{"compound": "monoclinic Ag2CdSnSeS3", "space_group": "Pc, monoclinic", "method": "r2SCAN+rVV10", "V/N [Å3/atom]": 25.0}